First-principles data

compound  symmetry  system  functional  remark  result  experiment
Bi2Sb2Se3Te3  -  neutral antisite Sb on the Te sublattice (3-fold site) in a sheet, supercell of 20 atoms  LAK  -  total spin moment ms of the cell 1 Bohr magnetons; highest spin moment of any atom 0.152 Bohr magnetons  -
pyrite-type SnO2  -  -  DFT-LDA  -  computed max. energy gap near EF 0.832 eV; computed energy of the lowest unoccupied state relative to the highest occupied state 0.832 eV  SnO2 (tetragonal): band gap = 3.6 eV (bulk value)
OsOBrCl  C2/c  -  DFT-LDA  -  mean atomic volume 18.1 Å^3/atom  -
(010)-oriented CaMn2Bi2 surface  P2_1/m, No. 11  6.1 Å slab  PBEsol+DMFT  not the ground state  long-time d-shell moment in the paramagnet (maximum over sites) 3.756 Bohr magnetons; maximum equal-time d-shell moment 3.853 Bohr magnetons  -